First-principles data

crystal  symmetry  case  method  remark  γ_surf [J/m²]
CuGa2LaPt4  R-3m  (11-20) surface plane, film 10.6 angstroms in thickness  rev-vdW-DF2  doubtful: it includes the strain energy of another functional's geometry  1.47
Mo2TaTi  P4mm  (110) surface plane, film 4.4 angstroms in thickness  HSE06  doubtful: it includes the strain energy of another functional's geometry  2.71
Hf3TiBi2P2  P3m1  (11-20) surface, 7.5 Å film  HSE06  doubtful: it includes the strain energy of another functional's geometry  1.50
AuNiZn3  P2_1/m  (010) surface plane, film 7.3 angstroms in thickness  r2SCAN  -  1.40
Cl3Li6N  P-3m1  (11-20) surface plane, film 5.4 angstroms in thickness  PBEsol  -  0.46
AgCa2  Pnma  (110) surface plane, film 3.5 angstroms in thickness  r2SCAN  -  0.60
CTi2V  P6_3/mmc  (11-20) surface plane, film 4.4 angstroms in thickness  AM05  doubtful: it includes the strain energy of another functional's geometry  2.54
Zr4CN3  P4/mmm  (110) surface, 6.9 Å film  PBEsol  -  1.62
BiInMg  Pnma  (001) surface plane, film 12.8 angstroms in thickness  HSE06  doubtful: it includes the strain energy of another functional's geometry  0.55
Bi4In5Sn2  P2/m  (001) surface plane, film 11.0 angstroms in thickness  HSE06  doubtful: it includes the strain energy of another functional's geometry  0.28
Zr2TaSi2  P4/mbm  (100) surface, 17.1 Å film  HSE06  doubtful: it includes the strain energy of another functional's geometry  2.83
AlCu3Ti2  P6_3/mmc  (10-10) surface plane, film 4.3 angstroms in thickness  HSE06  doubtful: it includes the strain energy of another functional's geometry  1.78
Sc2GaSn3  I41/amd  (001) surface, 22.6 Å film  r2SCAN  -  0.90
zinc metastannate (ZnSnO3)  Pnc2  (010) surface plane, film 15.6 angstroms in thickness  LDA  doubtful: it includes the strain energy of another functional's geometry  1.39
Ca3Ir2Zn3  Cmcm  (001) surface, 7.4 Å film  MACE-MPA-0 (machine-learned potential)  -  0.74
Sn3Y5  I4/mcm  (101) surface plane, film 13.5 angstroms in thickness  LDA  doubtful: it includes the strain energy of another functional's geometry  1.14
BaPdNiGa  R3m  (11-20) surface, 6.4 Å film  vdW-DF-cx  doubtful: it includes the strain energy of another functional's geometry  1.08
Fr2HgF2Cl2  I4/mmm  (100) surface, 7.4 Å film  HSE06  -  0.17
Cd2HgTe3  Cc  (010) surface plane, film 20.7 angstroms in thickness  optB88-vdW  doubtful: it includes the strain energy of another functional's geometry  0.30
Ca2Pd2Ga  C2/c  (100) surface, 19.1 Å film  PBEsol  -  1.01
ScZrRuIn  P4mm  (110) surface, 6.8 Å film  PBEsol  -  1.66
C6Hf3Nb2Ta  C2/m  (010) surface plane, film 14.4 angstroms in thickness  PET-MAD-S 1.6 (machine-learned potential)  -  3.63
GaMnNi3  C2/c  (001) surface plane, film 8.2 angstroms in thickness  PET-OMat-S (machine-learned potential)  -  1.68
Ca2Pd3  P4/mbm  (100) surface plane, film 10.5 angstroms in thickness  r2SCAN  -  1.03
AgAsO4Zn  I-4  (100) surface plane, film 7.5 angstroms in thickness  r2SCAN  -  0.75
B4Sc  P4/mbm  (100) surface plane, film 10.4 angstroms in thickness  r2SCAN  -  2.55
BaF6Mo  R-3m  (11-20) surface plane, film 11.2 angstroms in thickness  r²SCAN+D3(BJ)-ATM  -  0.17
SSc4  R-3m  (10-11) surface plane, film 5.8 angstroms in thickness  PBEsol  doubtful: the cells may differ in a second way, such as a distortion that only some of them made, so their differences needn't come from the stated change  1.00
Al4CoGe2Y2  I4/mmm  (101) surface plane, film 8.0 angstroms in thickness  vdW-DF-C09  doubtful: it includes the strain energy of another functional's geometry  1.79
AgAl2Cu4Ni  R3m  (11-20) surface plane, film 8.3 angstroms in thickness  HSE06  doubtful: it includes the strain energy of another functional's geometry  1.31
CuHf5Rh4  P4/mmm  (110) surface plane, film 4.6 angstroms in thickness  HISS  doubtful: it includes the strain energy of another functional's geometry  1.62
CsMgTe2Tl  C2/m  (010) surface plane, film 4.7 angstroms in thickness  PBEsol  -  0.23